DFT results

* uncovered (110) face of tantalum, N atom (in C2H6N; bonded to 2 C, and to 2 Ta of the surface) of the adsorbed product of the step Hf(NMe2)4 → Hf(NMe2)3* + NMe2*, θ = 0.81 nm⁻²: r2SCAN+rVV10 (remark: the product may have lower forms) N-C bond length (min) 1.47 Å, largest bond length d(N–C) 1.48 Å, smallest r(N–Ta) to a substrate atom 2.24 Å, N-Ta bond length to surface (max) 2.25 Å, height h above the top non-H atom of the adsorbate-free slab 1.9 Å
* bare β-Si3N4(0001), N atom (bonded to 2 C and Hf) of intact adsorbed HfCp(NMe2)3, coverage 0.67 per nm²: r2SCAN+rVV10 (remark: the surface is metastable, as it has a lower form; partly dissociated, with a bond stretched by over 18%; at best metastable, as a reacted form is lower) N-C bond length (min) 1.45 Å, largest bond length d(N–C) 1.46 Å, d(N–Hf) 2.15 Å, height h above the top non-H atom of the adsorbate-free slab 3.3 Å
* Si(100)-(2×1), with one OH and one H on each dimer, and every OH on the same side of the row, N atom (in C16H41HfN4; bonded to 2 C and Hf; one of 3 alike) of reacted Hf(NEt2)4 (turned into C16H41HfN4 (with H from the slab, on O)), coverage 0.42 per nm²: r2SCAN+rVV10 (remark: the surface is metastable, as it has a lower form; other products may be lower) N-C bond length (min) 1.46 Å, largest bond length d(N–C) 1.47 Å, d(N–Hf) 2.03 Å, height h above the top non-H atom of the adsorbate-free slab 2.8 Å
* Si₀.₅Ge₀.₅(100) with Si–OH and Ge–H on every dimer, alternating sides along the dimer row, N atom (in C6H18N3Ti; bonded to 2 C and Ti; one of 3 alike) of the adsorbed product of the step O-H* + Ti(NMe2)4 → O-Ti(NMe2)3* + HNMe2, θ = 0.82 nm⁻²: r2SCAN+rVV10 (remark: one random arrangement of the alloy; the product may have lower forms) N-C bond length (min) 1.44 Å, largest bond length d(N–C) 1.45 Å, d(N–Ti) 1.89 Å, height h above the top non-H atom of the adsorbate-free slab 2.8 Å
* bare InAs(110) surface, N atom (in C2H6N; bonded to 2 C, and to In of the surface) of the adsorbed product of the step Hf(NMe2)4 → Hf(NMe2)3* + NMe2*, θ = 0.64 nm⁻²: r2SCAN+rVV10 (remark: the product may have lower forms) N-C bond length (min) 1.44 Å, largest bond length d(N–C) 1.45 Å, r(N_ads–In_surf) 2.10 Å, height h above the top non-H atom of the adsorbate-free slab 1.7 Å
* clean Ge(100)-p(2×2) surface with asymmetric dimers, N atom (in C6H18N3Sn; bonded to 2 C and Sn) of reacted Sn(NMe2)4 (split into C6H18N3Sn (on Ge) and C2H6N (on Ge)), θ = 0.78 nm⁻²: r2SCAN+rVV10 (remark: other products may be lower) N-C bond length (min) 1.44 Å, largest bond length d(N–C) 1.45 Å, d(N–Sn) 2.07 Å, height h above the top non-H atom of the adsorbate-free slab 4.0 Å
* uncovered (111) face of iridium, N atom (bonded to 2 C and Hf, and to Ir of the surface; one of 2 alike) of intact adsorbed HfCp(NMe2)3, θ = 0.98 nm⁻²: r2SCAN+rVV10 (remark: partly dissociated, with a bond stretched by over 18%) N-C bond length (min) 1.46 Å, largest bond length d(N–C) 1.47 Å, d(N–Hf) 2.30 Å, r(N_ads–Ir_surf) 2.13 Å, height h above the top non-H atom of the adsorbate-free slab 2.3 Å
* (101) surface of α-cristobalite SiO₂ with a single-silanol density of 4.9 nm⁻², N atom (in C8H20HfN2; bonded to 2 C and Hf; one of 2 alike) of the adsorbed product of the step O-Hf(NEt2)3* + H → O-Hf(NEt2)2* + HNEt2 (earlier: Hf(NEt2)4 binds at O-H and loses NEt2 as HNEt2), θ = 0.61 nm⁻²: r2SCAN+rVV10 (remark: the product may have lower forms) N-C bond length (min) 1.46 Å, largest bond length d(N–C) 1.47 Å, d(N–Hf) 2.01 Å, height h above the top non-H atom of the adsorbate-free slab 2.5 Å
* hydroxylated monoclinic ZrO₂(-111) surface (4.5 bridging OH/nm²), N atom (bonded to 2 C and Si, and to Zr of the surface; one of 2 alike) of intact adsorbed SiH(NMe2)3, θ = 0.75 nm⁻²: r2SCAN+rVV10 (remark: a bond of the surface opens) N-C bond length (min) 1.48 Å, largest bond length d(N–C) 1.49 Å, d(N–Si) 1.78 Å, r(N_ads–Zr_surf) 2.60 Å, height h above the top non-H atom of the adsorbate-free slab 1.1 Å
* clean wurtzite ZnO(10-10), N atom (in C6H18N3Sn; bonded to 2 C and Sn) of the adsorbed product of the step Sn(NMe2)4 → Sn(NMe2)3* + NMe2*, θ = 0.75 nm⁻²: r2SCAN+rVV10 (remark: the product may have lower forms) N-C bond length (min) 1.44 Å, largest bond length d(N–C) 1.45 Å, d(N–Sn) 2.05 Å, height h above the top non-H atom of the adsorbate-free slab 3.2 Å